Computed values

Compound; Symmetry; System; Method; Remark; Result
bilayer of a-HfO2 on top of a-SiO2; -; "O atom (bonded to 2 Si at 1.67 to 1.68 Å and 1 Hf at 2.38 Å; 2.6 Å from the defect's centre; 1.5 Å into the amorphous SiO2 from the interface) at interstitial H (charge -1; 1.8 Å into the amorphous SiO2 from the interface) in a stack"; r2SCAN ΔSCF on HSE06 geometries; "atoms' shifts narrowly missed their lab check; one small model of the interface"; core-level O 1s binding-energy shift (relative to the same atom without the defect) -0.59 eV
α-cristobalite SiO2(101) with a single-silanol density of 4.9 nm⁻²; -; gain peak (mostly the antisymmetric C-H stretch of CH3 bonded to O) in the infrared difference spectrum (after less before, reacting groups only, field normal to the surface, 20 cm-1 line width) of the step O-Hf(OMe)3* → O-HfH(OMe)2* + H2C=O (earlier: Hf(OMe)4 monomer binds at O-H and loses OMe as MeOH), 1.6 nm² cell; r2SCAN+rVV10; "such values missed their lab check in r2SCAN+rVV10; the product may have lower forms"; harmonic wavenumber 3098 cm-1
H-passivated 4H-SiC(000-1), one H per surface C, after H→Cl exchange of 9.2 atoms per nm²; -; 0.98 nm² cell; RPBE//r2SCAN+rVV10; "a rebuilt layer, which a real surface needn't reach; on the hexagonally stacked one of this polytype's two terraces; r2SCAN+rVV10 missed its lab check on level shifts"; shift of the vacuum level from the unmodified surface (against the potential deep in the slab) 2.60 eV
the reaction H2* + Cl* → HCl* + H* on Al-terminated Al3Ti(110) precovered with 11.4 Cl per nm²; -; 1.4 nm² cell; r2SCAN+rVV10//rev-vdW-DF2; "not checked against measurements; the surface itself rearranges; an adsorbed state may be short-lived; the layer rearranges into a lower form than its reference; the layer has a lower arrangement that the search missed; may include a further rebuilding of the surface"; reaction energy (each species adsorbed separately) 0.17 eV
cyclo[CH2CH2CH2CH2CH]/θ-CuAl2(101), Al/Cu termination; -; -; rev-vdW-DF2; -; "net Bader charge on the adsorbate -0.68 e; work function change on adsorption (one adsorbate per 1.41 nm²) -0.21 eV; highest harmonic wavenumber of the adsorbate 2997 cm-1"
h-BN; P63/mmc; Al on B's site, net spin 0 μB at charge 0 and 1 μB at charge -1; HSE06 + one-dimensional multiphonon theory; "one charge is never the lowest (negative U); one vibration describes it poorly; from an extrapolated curve; such values missed their lab check badly, and real capture can be far faster"; "direct multiphonon capture cross-section at 300 K (electron capture at charge 0) 1.3e-17 cm²; direct multiphonon capture cross-section at 150 K (electron capture at charge 0) 9.6e-21 cm²; direct multiphonon capture cross-section at 450 K (electron capture at charge 0) 1.5e-16 cm²; direct multiphonon capture coefficient at 300 K (electron capture at charge 0) 1.4e-10 cm³/s; activation energy of the capture cross-section near 300 K (electron capture at charge 0) 0.19 eV"
MoO2(acac)2* → MoO(acac)2* + O* on Mo(321) with 7.8 H/nm² preadsorbed; -; 1.67 nm² cell, acac: acetylacetonate; rev-vdW-DF2; "this method missed its lab check on clean surfaces' barriers; the barrier may be far too high, as the path may not begin at the reactant's lowest pose; no saddle was found on the path"; "energy of the proposed path's top above the adsorbed reactant 1.01 eV; energy of the proposed path's top relative to the gas-phase reactant -5.38 eV"
heterobilayer of PtSSe atop SnS2 obtained from AbC CbA stacking by shifting the upper layer 1/6 of the cell's long diagonal, Se-Pt-S from the bottom; -; sites lettered from the bottom, anions in capitals, strained to a common lattice, AbC AcB is at 1/3; r2SCAN+rVV10; not checked against measurements; "energy relative to AbC AcB stacking 48.80 meV per unit cell; interlayer spacing between the facing atomic planes 3.509 Å; electrostatic potential step (vacuum above minus below) -762.0 mV"
amorphous In-Ga-Zn oxide (In:Ga:Zn = 1:1:2); -; "O atom (bonded to 2 Ga and 1 Zn; 2.70 Å from the defect) at an O vacancy holding one H (charge -1; as H on metal; the missing O was bonded to 2 Ga and 1 Zn; nearest metals Ga at 1.5 Å, Ga at 1.7 Å, Zn at 2.1 Å, Zn at 3.2 Å and Zn at 3.4 Å)"; LAK on r2SCAN geometries; "such values missed their lab check; a learned potential made the glass; metals trap two of the electrons, and in HSE06 such forms are almost never as stable as charge +1"; quadrupole coupling C_Q of ¹⁷O 4.76 MHz
2H-AlN; -; defect pair of Y on the Al site and Zr on the Al site, charge -1, spin 1, about Cs symmetry, nucleus: Y with 5 N at 2.18 to 2.87 Å, part of the defect, 2.89 Å from the atom with the most spin; HSE06 hybrid DFT; "hardly checked against measurements for such a metal; sensitive to the k-mesh; the orbital term is left out, and may be large; the isotropic part lacks core polarization"; "isotropic ⁸⁹Y hyperfine coupling a -9.09 MHz; axial ⁸⁹Y hyperfine coupling b (A∥ = a + 2b) 2.45 MHz"
beta-Ga2O3; -; defect pair of In on the Ga site and a vacant O site, charge +1, spin 1/2, on the Ga site with 4 O at a mean 1.84 Å and the O site with 3 Ga at a mean 1.91 Å, about Cs symmetry, nucleus: O with 3 Ga at 1.85 to 1.90 Å, 3.37 Å from the atom with the most spin, mean of 2 alike; r2SCAN on HSE06 geometries; "this charge is never the stable one; in a test radical the isotropic part was over 25% off the all-electron value"; "isotropic ¹⁷O hyperfine coupling a -18.0 MHz; axial ¹⁷O hyperfine coupling b (A∥ = a + 2b) -3.27 MHz"
amorphous In-Zn oxide (In:Zn = 1:1); -; "O atom (of a hydroxyl; neighbours Zn at 2.01 Å (which has 4 O), Zn at 2.07 Å (5 O), In at 2.48 Å (5 O); H at 0.978 Å; 0.98 Å from the defect) at interstitial H (charge -1; as a hydroxyl; nearest metals Zn at 2.4 Å, Zn at 2.5 Å, Zn at 2.8 Å, Zn at 2.8 Å and Zn at 2.8 Å)"; LAK ΔSCF on r2SCAN geometries; "a learned potential made the glass; it may ionize in a larger cell; metals trap two of the electrons, and in HSE06 such forms are almost never as stable as charge +1; without the cell's charged background, about 0.2 eV higher per unit of positive charge"; core-level O 1s binding-energy shift (relative to its element's mean in the defect-free film) 1.21 eV